Calculated properties

Crystal  Space group  System  Method  Result
hexagonal Pb2 W1  P6422, #181  -  r²SCAN  elastic modulus C33 206.4 GPa; elastic modulus C44 40.46 GPa; Poisson's ratio (Hill) 0.344; longitudinal acoustic velocity (polycrystalline average) 3.192 km/s; aggregate shear-wave velocity VS 1.556 km/s; Debye temperature ΘD from the average sound velocity 185.4 K
orthorhombic Cl3 Cs2 I3 Pb2  Pmm2, #25  pressurized to 1 GPa  PBE  electron effective mass m* 0.25 m₀